First-principles data

Calculations on CaNiAg4 [P-6m2] with DFT (PBEsol) yield an elastic stiffness c33 of 172.5 GPa, an elastic stiffness c44 of 33.65 GPa, a directionally averaged bare plasma frequency of 5.020 eV, a ħω_p,ab of 4.901 eV, a c-axis Drude plasma frequency of 5.248 eV and a product of resistivity and electron mean free path, averaged over directions of 14.14 10⁻¹⁶ Ω m². Calculations on SrPt₂Al₉ [P6/mmm, no. 191] with HSE06 hybrid DFT yield an elastic stiffness c33 of 134.5 GPa, an elastic stiffness c44 of 52.03 GPa, a Poisson's ratio (Voigt–Reuss–Hill average) of 0.278, a longitudinal sound velocity vl (polycrystalline) of 5.413 km/s, an isotropic aggregate VS of 3.001 km/s and a Debye temperature from elastic constants of 371.6 K.